Computed values

NbTaK₂O₆ (space group Fm3̄m) by DFT (PBE) → ν_H 0.229, longitudinal sound speed in the polycrystalline material 7.720 km/s, transverse wave speed c_T in a polycrystalline solid 4.575 km/s, Debye temperature from elastic constants 641.2 K